r²SCAN+rVV10 run on hydroxylated monoclinic ZrO2(-111) facet bearing 4.5 bridging OH groups per square nanometer, MoCl5 adsorbed on a full inhibitor layer of acetic acid (bound by AcOH + OH* → C2H3O2* + H2O; 4.5 per nm²), less one molecule per cell,, 1.33 nm² cell finished: shortest distance from the molecule's Cl to the surface's Zr = 2.97 angstrom, z-position of the precursor Mo relative to the top heavy atom of the undisturbed layer = 0.5 angstrom, net Bader charge on the adsorbed molecule = -0.07 e